{"formula": "GdBiO₃", "sg": "Cm", "case": "neutral O-site vacancy (site 2 of 4), 30-atom supercell, elemental reference states", "xc": "DFT-PBEsol", "E_f [eV]": 4.28}
{"formula": "HfZrMnFe", "sg": "F-43m", "case": "neutral Zr on the Fe site, 32-atom supercell, elemental reference states", "xc": "MACE-MPA-0 (machine-learned potential)", "E_f [eV]": 1.97}